a Ge dangling bond (backed by two Ge and one O) near the interface of Al2O3 on Ge(001), 0.9 Å into the Ge from interface 1, the upper (001) face of Ge against Al2O3, total charge 0, reaction: Ge-H → bare Ge + H in a nearby bond by HISS (remark: one path at one site in one model; the bonds that change differ from those named; not checked against measurements) => forward barrier 2.32 eV, reverse barrier 1.72 eV, reaction energy (final less initial state) 0.61 eV
δ-ZnCl2(100), reaction Zn* + 2 Cl* + 2 Htfac(g) → Zn vacancy + Zn(tfac)2(g) + 2 HCl(g) (tfac = trifluoroacetylacetonate) at a top Zn atom (originally bonded to 4 Cl), 1.82 nm² cell by ωB97M-V//r²SCAN+rVV10 (remark: r2SCAN+rVV10 missed its lab check on which materials etch) => overall reaction energy per atom removed 2.64 eV
bond-breaking step MoOF₄* → MoF₄* + O* on hydrogen-precovered molybdenum (110), 10.7 H nm⁻², 1.12 nm² cell by harmonic transition-state theory on r²SCAN+rVV10//rev-vdW-DF2 (remark: the same calculation in rev-vdW-DF2 missed its lab check on clean surfaces' barriers; may be too fast, as any rise to the separated fragments isn't counted) => log10 of the forward rate constant in s⁻¹ (200 °C) 11.0, log10 of the forward rate constant in s⁻¹ (300 °C) 11.3, log10 of the forward rate constant in s⁻¹ (400 °C) 11.6, log10 of the reaction probability per collision from the gas (300 °C, if the layer doesn't block it) 0.0
the reaction Ru(C2H5)(Cp)* → Ru(Cp)* + C2H5* on Ru(10-11) by harmonic transition-state theory on optB88-vdW//rev-vdW-DF2 (remark: the same calculation in rev-vdW-DF2 missed its lab check on barriers; an adsorbate's ring lies on the surface, and has nearly left its metal; the barrier may be too low, as DFT didn't follow the whole path; the barrier may be far too high, as the path may not begin at the reactant's lowest pose) => log10 of the forward rate constant in s⁻¹ (200 °C) 6.4, log10 of the forward rate constant in s⁻¹ (300 °C) 7.5, log10 of the forward rate constant in s⁻¹ (400 °C) 8.2
monoclinic HfO2 in P21/c, N on O's site next to Sn on Hf's site, in its lowest form at each charge by HSE06 (remark: the supercell may bias an open shell's anisotropy; not checked against measurements) => lowest principal value of the elastic dipole (positive if it expands the crystal) (charge +2, Fermi level at the valence band top) -1.1 eV, middle principal value of the elastic dipole (positive if it expands the crystal) (charge +2, Fermi level at the valence band top) 4.3 eV, highest principal value of the elastic dipole (positive if it expands the crystal) (charge +2, Fermi level at the valence band top) 10.4 eV
a-GeSe₂, one CH4 molecule, at one cell's bottleneck, centred 2.25 Å from the nearest atom of the undisturbed glass, closest contact H to Se 2.77 Å by PBE0-D3(BJ) on r²SCAN+rVV10 geometries (remark: not checked against measurements; a learned potential made the glass) => barrier to permeation (highest point of the easiest path through the glass, relative to the free gas) 0.63 eV, barrier to diffusion (highest point of the easiest path through the glass, relative to the lowest site) 0.96 eV
MoSi₂ in I4/mmm, one H atom captured by the Si monovacancy, H next to 1 Mo and 4 Si by r²SCAN+rVV10 on rescaled r²SCAN geometries (remark: not checked against measurements) => binding energy of interstitial H to the vacancy (positive if they attract, without zero-point energy) 1.65 eV, binding energy of interstitial H to the vacancy (positive if they attract, with zero-point energy from r2SCAN) 1.72 eV
Ni(PF3)4 adsorbed on Al/Ni-terminated NiAl(110) precovered with 1.8 PF3 per nm², 1.64 nm² cell by rev-vdW-DF2 (remark: this method missed its lab check on clean surfaces) => adsorption energy (negative if bound) -0.57 eV, change in adsorption energy from the clean surface (positive if weaker) -0.12 eV
clean (100) surface of TiN, intact adsorbed SiMe2Cl2, coverage 0.86 per nm² by r²SCAN on r²SCAN+rVV10 geometries (remark: partly dissociated, with a bond stretched by over 18%; at best metastable, as a reacted form is lower) => work function with the adsorbate 3.28 eV
polar orthorhombic (Pca21) Hf0.75Zr0.25O2 with Ge on 3.12% of the cation sites, stress-free, one quasi-random Hf23Zr8GeO64 cell, uniform polarization reversal through the tetragonal structure by r2SCAN (remark: not checked against measurements) => switching barrier 42.8 meV per formula unit, energy of the reversed state relative to the start, with the dopants left in place -1.3 meV per formula unit, spontaneous polarization (half the charge switched along c) 47.4 μC/cm²
clean (100) surface of germanium with p(2×2) ordering of buckled dimers, surface Ge atom (bonded to 3 Ge, and to N of the adsorbate; 0.6 Å below the adsorbate-free surface's top heavy atom; one of 2 alike) beside intact adsorbed Ti(NMe2)4, coverage 0.78 per nm² by HSE06 ΔSCF on r²SCAN+rVV10 geometries (remark: its lab check passed, but had no case like this; a 3p hole stands in for the 3d one) => core-level Ge 3d5/2 binding energy (from the vacuum level of the adsorbate-free surface, calibrated to one measured line) 34.00 eV, core-level Ge 3d5/2 binding-energy shift (relative to the substrate's own line) 0.18 eV
the reaction Ni(CH2CHCH2)(Cp)* → Ni(Cp)* + CH2CHCH2* on Ni/Si-terminated NiSi(111) precovered with 1.9 (Cp) per nm², 1.54 nm² cell by RPBE//rev-vdW-DF2 (remark: DFT didn't follow the whole path) => activation barrier from the adsorbed reactant 0.14 eV, energy of the transition state relative to the gas-phase reactant -0.07 eV